First-principles data

Calculations on a neutral N-on-S antisite in Sc4SnN2S (P-6m2) (32-atom cell) with HISS yield an average DOS within approximately ±0.4 eV of the Fermi level of 0.270 states/eV per atom.
Calculations on the point defect Ag<sub>Zn</sub> in hexagonal PdCu<sub>6</sub>Zn (P-6m2, hexagonal) (1-in-6 replacement) with PET-OMAD-S (machine-learned potential) yield a substitution energy E<sub>sub</sub> of 0.57 eV.
With DFT-r2SCAN, we obtain for the point defect H<sub>O</sub> (site 7 of 8) in triclinic SrZrP<sub>2</sub>O<sub>8</sub> (P-1, triclinic) (1-in-32 replacement) a substitution energy E<sub>sub</sub> of 6.29 eV.
With PET-OMat-S (machine-learned potential), we obtain for CoPt3 (P4/mmm) a frequency of the lowest Γ-point optical mode (negative values denote imaginary frequencies) of 77.57 cm^-1.